DFT results

When Ta$_{3}$WRu$_{2}$ (P4/mmm) is calculated with DFT (r2SCAN), the formation energy is -0.33 eV/atom.

We ran DFT (r2SCAN) on V$_{3}$W (Cmcm) and found that its formation energy is -0.04 eV/atom.

When Sr$_{2}$Pd$_{6}$CuGe (C2/m) is calculated with DFT (r2SCAN), the formation energy is -0.49 eV/atom.

When CuAgIn (Ima2) is calculated with DFT (r2SCAN), the formation energy is 0.01 eV/atom.

When ZnAlVO$_{4}$ (Imma) is calculated with r2SCAN+U, the formation energy is -2.64 eV/atom.

We ran r2SCAN+rVV10 on PuH$_{2}$Cl$_{8}$ (P-1) and found that its formation energy is -1.13 eV/atom.

We ran DFT (r2SCAN) on YGe$_{2}$NbO$_{8}$ (I-4m2) and found that its formation energy is -2.52 eV/atom.

When KCeTe4 (P4/nbm) is calculated with r2SCAN+rVV10, the formation energy is -1.13 eV/atom.

When C$_{12}$H$_{10}$CoKN$_{10}$ (C2/c) is calculated with r2SCAN+rVV10, the formation energy is -0.01 eV/atom.

When Ni$_{4}$Zn$_{3}$Si (P4/mmm) is calculated with DFT (r2SCAN), the formation energy is -0.32 eV/atom.

When PtZr$_{6}$Br$_{15}$ (Im-3m) is calculated with r2SCAN+rVV10, the formation energy is -1.54 eV/atom.

When Li$_{3}$Tl$_{3}$PtO$_{8}$ (R-3m) is calculated with DFT (r2SCAN), the formation energy is -1.17 eV/atom.

We ran DFT (r2SCAN) on La$_{3}$ScMg$_{2}$ (Cmmm) and found that its formation energy is -0.04 eV/atom.

When CeNd$_{5}$N$_{6}$ (C2/m) is calculated with DFT (r2SCAN), the formation energy is -1.63 eV/atom.

We ran DFT (r2SCAN) on Ca$_{3}$MgSn$_{12}$ (P4/mmm) and found that its formation energy is -0.24 eV/atom.

We ran DFT (r2SCAN) on InB$_{4}$O$_{7}$ (Pmn2$_{1}$) and found that its formation energy is -2.33 eV/atom.

When Sc9ZrAl2 (P4/mmm) is calculated with DFT (r2SCAN), the formation energy is -0.14 eV/atom.

We ran DFT (r2SCAN) on Y$_{3}$Mg$_{3}$PdCuAg (P-6) and found that its formation energy is -0.40 eV/atom.

When La$_{8}$AsSe$_{3}$S$_{4}$ (R-3m) is calculated with r2SCAN+rVV10, the formation energy is -2.33 eV/atom.

When Ca$_{2}$Cu$_{4}$Ga$_{3}$Ge (P-4m2) is calculated with DFT (r2SCAN), the formation energy is -0.33 eV/atom.

When Ti$_{2}$AuSn (P4/mmm) is calculated with DFT (r2SCAN), the formation energy is -0.45 eV/atom.

We ran r2SCAN+rVV10 on K4OSe (P21/c) and found that its formation energy is -1.18 eV/atom.

When C6H5AgN2O2S (P212121) is calculated with r2SCAN+rVV10, the formation energy is -0.18 eV/atom.

When C$_{17}$H$_{20}$N$_{2}$ (P2$_{1}$) is calculated with r2SCAN+rVV10, the formation energy is -0.04 eV/atom.